{"formula": "bare Si(100), with buckled dimers (p(2×2))", "case": "N atom (bonded to H, C and Si, and to Si of the surface) of intact adsorbed SiH2(NHtBu)2, coverage 0.42 per nm²", "xc": "r2SCAN+rVV10", "remark": "at best metastable, as a reacted form is lower", "N–H bond length [Å]": 1.03, "N–C bond length [Å]": 1.55, "N–Si bond length [Å]": 1.86, "N–Si bond length to the surface [Å]": 1.96, "z coordinate relative to the highest non-hydrogen atom of the slab without adsorbate [Å]": 1.5}